DFT results

O interstitial near the SiO2–Si(110) interface, 3.2 Å into the amorphous SiO2 from interface 1, bonded to 2 Si at charge 0, bonded to 1 H + 1 Si at charge -2 by TASK (remark: one site in one model; one charge is only metastable; its rebonding leaves an atom further out short of a bond; the defect moves or rebonds away from this site; not converged with the cell's size; the same calculation in HSE06 missed its lab check) → (0/-2) charge transition level above the Si VBM 1.20 eV, (-1/-2) charge transition level above the Si VBM 1.02 eV